Formula; System; Functional; Remark; Sole stable charge state within the InAs band gap [e]
V_O near the Al2O3/InAs(001) interface (In-terminated InAs); 3.2 Å into the amorphous Al2O3 from interface 2, the lower cation-terminated (001) face of InAs against Al2O3, at a site bonded to 3 Al; HSE06 hybrid DFT; "one site in one model; shallow levels aren't counted; includes a wider rearrangement of the stack; a nearby site is lower; a lower state of another sort isn't counted; a lower structure may be missing"; 2